Within optB88-vdW//rev-vdW-DF2, the reaction Mo(CH2CHCH2)Cp(CO)2* → Mo(CH2CHCH)Cp(CO)2* + H* on Mo(110) precovered with 9.1 NH per nm² (lateral cell area: 1.75 nm²) (remark: the same calculation in rev-vdW-DF2 missed its lab check on clean surfaces' barriers; the layer has a lower arrangement that the search missed; the layer rearranges into a higher form than its reference, and a lower one may exist) is found to have a forward activation barrier from the adsorbed reactant of 1.12 eV and a transition-state level on the energy profile, with the gas-phase reactant as zero of -1.58 eV. Within optB88-vdW//rev-vdW-DF2, the reaction AlH(Cp)* → Al(Cp)* + H* on Al-terminated NiAl(100) (remark: the same calculation in rev-vdW-DF2 missed its lab check; an adsorbate's ring lies on the surface, and has nearly left its metal) is found to have a forward activation barrier from the adsorbed reactant of 0.67 eV. Within r2SCAN+rVV10//rev-vdW-DF2, the reaction AlH3(N(CH3)3)* → AlH2(N(CH3)3)* + H* on Al-terminated θ-CuAl2(001) precovered with 2.2 Me-amd per nm² (1.83 nm² cell, Me-amd: N,N'-dimethylacetamidinate) (remark: the same calculation in rev-vdW-DF2 missed its lab check on clean surfaces' barriers; the layer has a lower arrangement that the search missed; the layer rearranges into a higher form than its reference, and a lower one may exist) is found to have a forward activation barrier from the adsorbed reactant of 0.69 eV and a transition-state level on the energy profile, with the gas-phase reactant as zero of -0.58 eV. the reaction Ru(CH3)Cp(CO)2* → Ru(cyclo[CCHCHCHCH])(CH3)(CO)2* + H* on Ru(0001) precovered with 6.3 CH3 per nm² (1.59 nm² cell) was studied in optB88-vdW//rev-vdW-DF2 (remark: the same calculation in rev-vdW-DF2 missed its lab check on clean surfaces' barriers; the layer rearranges into a higher form than its reference, and a lower one may exist; the search may have missed a lower arrangement of the layer), where its forward activation barrier from the adsorbed reactant equals 0.56 eV and its transition-state destabilisation relative to the clean surface, both energies referenced to the gas (positive = less stable) equals 1.52 eV. the reaction Ir(acac)(CO)2* → Ir(CH3C(O)CC(CH3)O)(CO)2* + H* on Ir(211) precovered with 7.7 O per nm² (1.82 nm² cell, acac: acetylacetonate) was studied in optB88-vdW//rev-vdW-DF2 (remark: the same calculation in rev-vdW-DF2 missed its lab check on clean surfaces' barriers; an adsorbed state may be short-lived; it may split as it lands), where its forward activation barrier from the adsorbed reactant equals 1.23 eV. the reaction Rh(acac)(cod)* → Rh(CH3C(O)CHC(CH2)O)(cod)* + H* on Rh(211) precovered with 7.3 CO per nm² (1.78 nm² cell, acac: acetylacetonate, cod: 1,5-cyclooctadiene) was studied in optB88-vdW//rev-vdW-DF2 (remark: the same calculation in rev-vdW-DF2 missed its lab check on clean surfaces' barriers; the barrier may be too high, as the path starts above the reactants' lowest state), where its forward activation barrier from the adsorbed reactant equals 0.94 eV, its transition-state level on the energy profile, with the gas-phase reactant as zero equals -1.28 eV and its transition-state destabilisation relative to the clean surface, both energies referenced to the gas (positive = less stable) equals 1.68 eV. the reaction Ru(dmbd)(CO)3* → Ru(dmbd)(CO)2* + CO* on Al-terminated RuAl(100) precovered with 22.3 Ru per nm² (1.61 nm² cell, dmbd: 2,3-dimethylbutadiene) was studied in rev-vdW-DF2 (remark: this method missed its lab check on clean surfaces' barriers; an adsorbed state may be short-lived; it may split as it lands; the search may have missed a lower arrangement of the layer), where its forward activation barrier from the adsorbed reactant equals 0.19 eV. the reaction CNH2* → NH2* + C* on Al/Cu-terminated η2-CuAl(001) (axes b < c < a) was studied in RPBE//rev-vdW-DF2, where its forward activation barrier from the adsorbed reactant equals 0.75 eV. Within r2SCAN+rVV10//rev-vdW-DF2, Hf(HF)(NH)F(a) → Hf(NH)F(a) + HF(a), HfN(100), Hf/N termination (remark: the same calculation in rev-vdW-DF2 missed its lab check; freeing the products takes more than this barrier; a reactant or product has no intact minimum) is found to have a forward activation barrier from the adsorbed reactant of 0.36 eV. SiH3SiH2SiH2* → SiH2SiH2* + SiH3* on the Ni/Si-terminated NiSi(010) surface (b < a < c) was studied in optB88-vdW//rev-vdW-DF2 (remark: the same calculation in rev-vdW-DF2 missed its lab check; an adsorbate has partly split), where its forward activation barrier from the adsorbed reactant equals 0.51 eV. Within rev-vdW-DF2, the reaction SiN(CH3)2* → N(CH3)2* + Si* on Mo/Si-terminated tetragonal MoSi2(110) (remark: this method missed its lab check) is found to have a forward activation barrier from the adsorbed reactant of 0.60 eV.